Calculated properties

nitrogen substituting for oxygen near the interface of amorphous HfO2 on amorphous InGa3Zn2O8, 0.6 Å from interface 1 on the amorphous InGa3Zn2O8 side; TASK (remark: one site in one model; shallow levels aren't counted; includes a wider rearrangement of the stack; a more oxidized form may be more stable); stable charge state at the VBM of amorphous InGa3Zn2O8 5 e; q at E_F = E_CBM of amorphous InGa3Zn2O8 -1 e
N on O's site with added H near the interface of amorphous Al2O3 on amorphous InGa3Zn2O8, 2.5 Å into the amorphous InGa3Zn2O8 from interface 1; TASK (remark: one site in one model; shallow levels aren't counted; the passivant doesn't stay bonded at the defect; includes a wider rearrangement of the stack; a more oxidized form may be more stable); stable charge state at the VBM of amorphous InGa3Zn2O8 6 e; q at E_F = E_CBM of amorphous InGa3Zn2O8 0.00 e